Calculated properties

LuAu2 (Fd-3m, no. 227) by DFT-r2SCAN -> bulk elastic modulus 125 GPa
ordered HgTe0.25S0.75 (P-43m, no. 215) by DFT (LDA) -> heat of formation -0.23 eV/atom